Within r2SCAN+rVV10 with HSE06 band edges, the hexagonal GaS(0001)/orthorhombic Zn$_{2}$SnO$_{4}$(101) [spinel (111)] heterojunction is found to have a valence offset (film less substrate) of -0.539 eV and a conduction offset (film less substrate) of -1.08 eV.